| compound | space group | theory | magnetization M [μB/atom] |
|---|---|---|---|
| ordered CsTe0.5Se0.5 | Imm2 | r2SCAN+rVV10 | 0.00 |
| ThO2 | P4_2/mnm | r2SCAN | 0.00 |
| Zn2SiS4 | I-42m | r2SCAN | 0.00 |
| Mg2PdH | I4/mcm | PBE | 0.00 |